Computed values

Zr₃Al₂ [P4₂/mnm, no. 136] / DFT (r2SCAN) / rms atomic displacement of zirconium per Cartesian direction at 0 K 0.039 angstrom / rms atomic displacement of aluminum per Cartesian direction at 0 K 0.051 angstrom
Al₂Se₂S [I4₁md, no. 109] / r²SCAN+rVV10 / rms atomic displacement of aluminum per Cartesian direction at 0 K 0.054 angstrom / rms atomic displacement of selenium per Cartesian direction at 0 K 0.045 angstrom / rms atomic displacement of sulfur per Cartesian direction at 0 K 0.067 angstrom
Ba3YIr2O9 [P63/mmc] / DFT (r2SCAN) / rms atomic displacement of barium per Cartesian direction at 0 K 0.039 angstrom / rms atomic displacement of yttrium per Cartesian direction at 0 K 0.033 angstrom / rms atomic displacement of iridium per Cartesian direction at 0 K 0.026 angstrom / rms atomic displacement of oxygen per Cartesian direction at 0 K 0.060 angstrom
SnP₂O₆F₂ [P-3, no. 147] / r²SCAN+rVV10 / rms atomic displacement of tin per Cartesian direction at 0 K 0.034 angstrom / rms atomic displacement of phosphorus per Cartesian direction at 0 K 0.042 angstrom / rms atomic displacement of oxygen per Cartesian direction at 0 K 0.060 angstrom / rms atomic displacement of fluorine per Cartesian direction at 0 K 0.065 angstrom